Computed values

Formula & Symmetry & System & Theory & Result & lab value \\
\hline
manganotapiolite (manganese tantalate) & - & double counting: following, kelvin: 600 & PBEsol+DMFT at 600 K, paramagnetic & band gap of the paramagnetic state from DMFT 2.8 eV; maximum persistent local magnetic moment along one axis in the paramagnetic state (DMFT) 4.8 Bohr magnetons; largest instantaneous local magnetic moment along one axis from DMFT 4.83 Bohr magnetons & - \\
hexagonal MgNa5GeSb & P-6m2 & - & r²SCAN+rVV10 & atomic volume 26.1 A^3/atom & - \\
LiBePO4 & I-4 & - & PBE & formation energy -2.48 eV per atom & - \\
rhombohedral Fe2N2H6Se3 & R32 & - & r2SCAN & calculated E_gap 1.43 eV & - \\
orthorhombic Pt3CuO6 & Cmmm & - & r²SCAN+rVV10 & formation energy -0.69 eV per atom & - \\
tetragonal Ir2Rh2Co & I4/mmm & - & r2SCAN & calculated E_gap 0.00 eV & - \\
rhombohedral lead titanate & R-3 & - & r²SCAN+rVV10 & shear modulus of elasticity 31 GPa; Young's modulus (Y) 75 GPa & PbTiO3 (P4mm): Young's modulus = 81 GPa (298 K) \\
Ca2CrReO6 & R-3 & - & r²SCAN+rVV10 & calculated E_gap 0.00 eV & - \\
MnTcO4 & I41md & - & r²SCAN+U & magnetic moment 0.33 μB per atom & - \\
ZrI3 & C2/c & - & HSE06 & calculated minimum vertical gap between the valence and conduction bands 1.21 eV & - \\
tetragonal BeRh4TiSc2 & P4/mmm & no spin & r2SCAN & formation energy -0.85 eV per atom & - \\
orthorhombic PtNi4La & Cmmm & - & r2SCAN & bulk modulus K 158 GPa & - \\
monoclinic SnY3Br5 & C2/m & - & r²SCAN+rVV10 & formation energy -1.75 eV per atom & - \\
orthorhombic vanadium monoxide & Amm2 & - & r²SCAN+U & calculated E_gap 2.43 eV & - \\
monoclinic V2CdO5Cl2 & C2/m & - & HSE06 & calculated minimum vertical gap between the valence and conduction bands 1.54 eV & - \\
orthorhombic zirconium molybdate & Pmn21 & - & r2SCAN & magnetic moment 0.00 μB per atom & - \\